Calculated properties

Calculations on the complex formed by carbon-site fluorine and a carbon monovacancy in 4H-carborundum (C(k) and C(k) sites, total magnetization 0 μ_B (q = +3) and 1 μ_B (q = +2), metastable structure at q = +3) with r2SCAN (remark: such barriers missed their lab check, and real ones can be far lower) yield an E_b (Marcus), electron capture, q = +3 of 1.21 eV, a classical h⁺ capture barrier (CCD curve crossing, q_initial = +2) of 0.00 eV and a Marcus barrier for hole capture in charge state +2 of 0.00 eV.
With r2SCAN, we obtain for the complex formed by nitrogen-site oxygen and a gallium monovacancy in wurtzite gallium mononitride (total spin moment of 1 μB in the -1 charge state and 0 μB in the -2 charge state) (remark: other motions may carry the capture; the carrier moves to other atoms on the way, and a lower barrier may exist; such barriers missed their lab check, and real ones can be far lower) a Marcus barrier for hole capture in charge state -2 of 0.53 eV.